We ran GW (G0W0 from PBEsol) on In4Al3P6Sb (space group Cm) ([001]–[010] shear strain: +4.5%) and found that its computed lowest direct bandgap is 1.611 eV.
When rhombohedral BaTiO3 (+1.6% isotropic strain within the (0001) plane) is calculated with r²SCAN+rVV10, the computed lowest direct bandgap is 3.248 eV. As measured, unstrained BaTiO3 (tetragonal, P4mm) has a smallest direct gap of 3.13 eV (single crystal, 298 K, from k^2 extrapolation, optical absorption edge).
When NbPtGa intermetallic (space group F-43m) is calculated with GW (G0W0 from r²SCAN), the computed lowest direct bandgap is 1.044 eV.
We ran GFN1-xTB (tight binding) on sodium silver chloride (NaAg4Cl5) (space group I4/mmm) (uniaxial strain ε = +1.5% along [001]) and found that its computed lowest direct bandgap is 2.805 eV.